Q: What does r2SCAN+rVV10 give for Cs3Er2Br3Cl6 (space group P-3m1, No. 164)?
A: The ρ is 4.25 g/cm³ and the energy above the convex hull of competing phases is 30 meV per atom.

Q: What does DFT-r2SCAN give for BaFeGaO4 (space group Cmc21, No. 36)?
A: The magnetic moment per atom is 0.00 μ_B/atom.

Task: estimate the r2SCAN+rVV10 result for P4O9 (space group P21/m).
Answer: volume per atom 12.4 A^3/atom

Task: estimate the r2SCAN+rVV10 result for LaTiSbS6 (space group P-1, No. 2).
Answer: formation energy per atom -1.29 eV atom⁻¹

Q: What does DFT-r2SCAN give for the (101) surface of CrTa2O7 (space group I-4m2)?
A: The surface energy is 1.06 J/m2.

Q: What does DFT-r2SCAN give for the (20-21) surface of MnRu3 (space group P63/mmc)?
A: The electron work function is 4.73 eV.

Task: estimate the DFT-HSE06 result for K3CuSb2 (space group P21, No. 4).
Answer: calculated electronic band gap 1.26 eV

Q: What does DFT-PBEsol give for the (201) surface of Mo7ReSi16 (space group P4/mmm)?
A: The surface energy is 2.34 J/m2.